Calculated properties

1. pyrite-type SnO2 (Pa-3), +1.12% shear strain between [110] and [001]: MACE-MPA-0 (machine-learned potential) E_strained − E_unstrained 0.443 meV/atom, stress in shear 1.103 GPa
2. orthorhombic BaSi2 (Pnma), +3.6% biaxial strain in the (100) plane, other dimensions held: MACE-MPA-0+D3(BJ) (machine-learned potential) E_strained − E_unstrained 18.69 meV/atom, average of the two in-plane principal stresses (tension taken as positive) 2.709 GPa
3. Ti4CoNiAl5 (Pm), -2% biaxial strain in the (010) plane: GGA-PBEsol (remark: doubtful) E_strained − E_unstrained 9.567 meV/atom
4. Ga₂Al₂BAs₅ (R3m, #160), uniaxially strained by -1.2% along [0001]: SevenNet-0 (machine-learned potential) E_strained − E_unstrained 1.034 meV/atom, σ_uniaxial (tensile > 0) -1.284 GPa
5. LiMgCu12Al2 (Imm2), +0.8% biaxial strain in the (010) plane: PET-OMat-S (machine-learned potential) E_strained − E_unstrained 1.051 meV/atom, average of the two in-plane principal stresses (tension taken as positive) 1.684 GPa
6. TiSn₃Se₈, isolated sheet, ε_yy = +1.5%, other strain components zero, y in-plane and ⊥ shortest lattice vector: r²SCAN E_strained − E_unstrained 1.846 meV/atom, 2D uniaxial stress σ (positive in tension) 0.913 N/m
7. TaMoS₂Se₂, isolated sheet, ε = +4% along the shortest lattice translation, zero transverse strain: MACE-MPA-0 (machine-learned potential) E_strained − E_unstrained 12.34 meV/atom, 2D uniaxial stress σ (positive in tension) 2.958 N/m
8. HRhS₂ (Pmn2₁, #31), +1.6% equibiaxial strain in (010), other strain components zero: DFT-LDA E_strained − E_unstrained 4.619 meV/atom, average of the two in-plane principal stresses (tension taken as positive) 3.430 GPa
9. B₃N₂As (R32, #155), -2.25% equibiaxial strain in (0001), other strain components zero: rVV10 E_strained − E_unstrained 16.21 meV/atom, average of the two in-plane principal stresses (tension taken as positive) -9.107 GPa
10. zinc-blende SiGe (F-43m), -1.2% uniaxial strain along [001]: Tersoff (force field) E_strained − E_unstrained 1.040 meV/atom, σ_uniaxial (tensile > 0) -1.295 GPa
11. CrIr₃ (Pm3̄m, #221), uniaxially strained by +1.5% along [111]: PET-OMat-S (machine-learned potential) E_strained − E_unstrained 5.597 meV/atom, σ_uniaxial (tensile > 0) 8.428 GPa
12. Nb₃B₄ (Immm, #71), biaxially strained by +2% in the (100) plane: PET-OMat-S (machine-learned potential) E_strained − E_unstrained 13.20 meV/atom, average of the two in-plane principal stresses (tension taken as positive) 9.578 GPa
13. Rb4TeSSe4 (Cm), +2.4% biaxial strain in the (100) plane, other dimensions held: MACE-MPA-0 (machine-learned potential) E_strained − E_unstrained 3.548 meV/atom, average of the two in-plane principal stresses (tension taken as positive) 0.595 GPa
14. PdAu2In (P3m1), -2.25% uniaxial strain along [11-20]: MACE-MPA-0 (machine-learned potential) E_strained − E_unstrained 0.573 meV/atom, σ_uniaxial (tensile > 0) -0.489 GPa
15. ordered In₀.₅Ga₀.₃₇₅Al₀.₁₂₅As (P4̄m2, #115), uniaxially strained by +1.5% along [110]: GGA-PBEsol E_strained − E_unstrained 0.932 meV/atom, σ_uniaxial (tensile > 0) 0.846 GPa
16. Sr2RuFeO6 (C2/m), -1% uniaxial strain along [100]: PET-OMat-S (machine-learned potential) E_strained − E_unstrained 0.754 meV/atom, σ_uniaxial (tensile > 0) -1.989 GPa